GGA-PBEsol predicts that the neutral oxygen vacancy (V_O) in tetragonal lithium indate (under +1.2% of biaxial strain in the (001) plane, 32-atom cell, from the pure elements) has an E_form of 4.1 eV.

r²SCAN gives the neutral cadmium vacancy (V_Cd) in L12 CdPt3 (32-atom cell, Pt-rich) an E_form of 1.0 eV.

MACE-MPA-0 (machine-learned potential) gives the neutral magnesium vacancy (V_Mg) in Mg3CaO8 in R-3 (24-atom cell, from the pure elements) an E_form of 6.9 eV.

GGA-PBEsol predicts that a neutral Au-on-Ag antisite in AuAgIn in F-43m (24-atom cell, from the pure elements) has an E_form of -0.1 eV.

GGA-PBE gives a neutral tellurium-on-selenium antisite (Te_Se) (next to 3 W) in ordered W0.5Mo0.5SeTe in P3m1 (24-atom cell, from the pure elements) (remark: doubtful: it includes the strain energy of another functional's geometry) an E_form of 0.8 eV.

revTPSS gives a neutral scandium-on-yttrium antisite (Sc_Y) (site 2 of 2) in AlScYN3 in P1 (24-atom cell, from the pure elements) (remark: doubtful: it includes the strain energy of another functional's geometry) an E_form of -0.8 eV.

r²SCAN+rVV10 gives a neutral Cl interstitial in Rb2SnBr3Cl3 in Fmm2 (36-atom cell, from the pure elements) (remark: doubtful: it includes the strain energy of another functional's geometry) an E_form of 1.7 eV.

PET-OMAD-S (machine-learned potential) predicts that a neutral hydrogen interstitial defect (H_i) in ordered Si0.5Sn0.25Ge0.25 in Pmm2 (24-atom cell, from the pure elements) has an E_form of 0.8 eV.